First-principles data

| Compound | Symmetry | Functional | E_form [eV/atom] |
|---|---|---|---|
| Na2MnI6 | Fm-3m | DFT-PBEsol | -0.8 |